DFT results

With DD-RSH-CAM with spin-orbit coupling, we obtain for barium cadmium niobate (Ba3CdNb2O9) (space group P-3m1, trigonal) a theoretical excess of the smallest direct bandgap over the fundamental bandgap at the DD-RSH-CAM level of 0.15 eV.

With DD-RSH-CAM with spin-orbit coupling, we obtain for GaGeSe (space group R-3m, rhombohedral) a theoretical excess of the smallest direct bandgap over the fundamental bandgap at the DD-RSH-CAM level of 0.00 eV.